Simulation summary

Q: What does DFT-PBEsol give for trigonal NaLiCa2In2F12 (P3)?
A: The m_e* is 0.57 m₀.

Q: What does DFT (r2SCAN) give for monoclinic MgPb4Se5 (C2/m)?
A: The m_e* is 0.22 m₀.

Task: estimate the DFT (r2SCAN) result for NaTeAsO5 (P-1).
Answer: m_e* 1.06 m₀

Task: estimate the DFT-PBEsol result for monoclinic Ba2CaSnTe4 (P2/m).
Answer: m_e* 0.39 m₀

Task: estimate the MS0 result for hexagonal K2NaBi (P63/mmc) (remark: doubtful: the gap is so narrow that the bands may be inverted).
Answer: m_e* 0.08 m₀

Task: estimate the DFT (LDA) result for tetragonal Ga2Al3As3Sb2 (I-4m2).
Answer: m_e* 0.06 m₀

Task: estimate the DFT (r2SCAN) result for orthorhombic Al5AsSb4 (Imm2).
Answer: m_e* 0.38 m₀

Q: What does DFT-PBEsol give for orthorhombic Mg4MoW3N8 (Imm2)?
A: The m_e* is 0.58 m₀.

Task: estimate the DFT (r2SCAN) result for tetragonal Na2CdSiSe4 (I-4).
Answer: m_e* 0.25 m₀

Task: estimate the DFT (r2SCAN) result for monoclinic Hg2Al5In3Sb8Te2 (Pm).
Answer: m_e* 0.06 m₀

Q: What does PBEsol+D3 give for a two-dimensional crystal of trigonal La2GeI2 (P-3m1) (3 layers thick) (remark: doubtful: the gap is so narrow that the bands may be inverted)?
A: The m_e* is 0.20 m₀.

Task: estimate the rMS-RPBEl result for trigonal MgYCuP2 (P3m1).
Answer: m_e* 0.47 m₀